## tantalum silicide (Ta2Si) [#140], isolated [100] wire in vacuum, 0.45 nm in diameter,, 6 atoms per repeat, as Ta4Si2
r²SCAN results
remark: not checked against measurements
excess energy over the bulk crystal (0 K): 2.550 eV/atom
excess energy per nominal surface area (0 K): 2.84 J/m²